DFT results

* HfZrO₄ (Pc), Ti_{Hf}, polar orthorhombic phase, Hf and Zr in alternate (001) planes, charge -2, spin 1, about C1 symmetry, nucleus: O with 2 Zr at 2.03 to 2.17 Å and 1 Hf at 2.10 Å, 3.59 Å from the atom with the most spin: HSE06 hybrid DFT isotropic part of the ¹⁷O hyperfine tensor -2.40 MHz, b(¹⁷O) in A∥ = a + 2b -0.63 MHz, nuclear quadrupole coupling constant of ¹⁷O 1.36 MHz, asymmetry of the EFG tensor 0.58, Voronoi atomic spin population ρ 0.012 electrons, atomic s spin population ρs (PAW sphere) 0.001 electrons
* cristobalite-like GeSe2 (I-42d), Mg on Ge's site: r²SCAN+rVV10 with HSE06 band edges + a polaron self-interaction correction (remark: a charge may not be stable; such peaks were too low in GaN) Eem (radiative e⁻ capture, initial charge -1) 1.11 eV
* Os (P6₃/mmc), self-supporting film (orientation (112̄0), thickness 0.41 nm), 3 atomic layers, 300 K, current along [1-100]: RPBE on rescaled r²SCAN geometries (remark: not checked against measurements; functionals differ widely on its moments) conductance per unit width in the ballistic limit 5.36 G₀/nm, ballistic Landauer conductance per cross-sectional area G/A 1.00 ×10¹⁵ S/m², bulk-normalized ballistic conductance per area 0.896, electrical conductivity normalized to the bulk value for the same constant relaxation time 0.386
* surface reaction cyclo[CH(SiCl₃)CHCHCHCH]* → cyclo[CH(SiCl₂)CHCHCHCH]* + Cl* on a δ-Ni₂Si(100) surface terminated by Ni (axes chosen so that b < a < c): optB88-vdW//rev-vdW-DF2 (remark: not checked against measurements) reaction energy for separately adsorbed reactants and products -1.06 eV
* clean (111) facet of Cu, reaction [C5H7O2]* + Hf(NMe2)4 → NMe2* + [C5H7O2]Hf(NMe2)3* (Hf(NMe2)4 = tetrakis(dimethylamido)hafnium) at a full inhibitor layer of acetylacetone (enol) (bound by Hacac → C5H7O2* + ½ H2; 2.7 per nm²), less one molecule per cell,, 1.48 nm² cell: r²SCAN+rVV10 (remark: not checked against measurements; a product has no bond to the surface, and might desorb) energy of the adsorbed products relative to the separated reactants -1.83 eV
* amorphous In-Ga-Zn oxide (In:Ga:Zn = 1:3:2), Zn atom (bonded to 4 O; 3.35 Å from the defect) at interstitial H (charge -1; as H on metal; nearest metals Ga at 1.5 Å, Zn at 2.6 Å, Ga at 3.0 Å, Ga at 3.0 Å and Ga at 3.1 Å): r2SCAN meta-GGA (remark: not checked against measurements; a learned potential made the glass; usually not the lowest form at this charge; without the cell's charged background, about 0.2 eV higher per unit of positive charge; with the core hole its sign may differ) initial-state Zn 1s core-level binding energy shift relative to the Zn average in the defect-free film 0.10 eV, ΔEB(Zn 1s, initial state) with respect to the same site in the defect-free cell -0.24 eV
* gas-phase reaction RhCp(CO)(py) → RhCp(CO) + pyridine, py: pyridine: a collision-limit estimate on r²SCAN-D4//PBE0-D3(BJ) (remark: not checked against measurements; the program warned about an electronic state; a ground state's spin is unsure) upper-bound log10 k(p→∞) at 200 °C, with k in s⁻¹ 1.3, upper-bound log10 k(p→∞) at 300 °C, with k in s⁻¹ 4.4, upper-bound log10 k(p→∞) at 400 °C, with k in s⁻¹ 6.5
* SiH3 adsorbed on bare Ru(0001), coverage 0.99 per nm², intact: vdW-DF2 (remark: at best metastable, as a reacted form is lower in r2SCAN+rVV10) shortest bond from adsorbate H to surface Ru 1.75 Å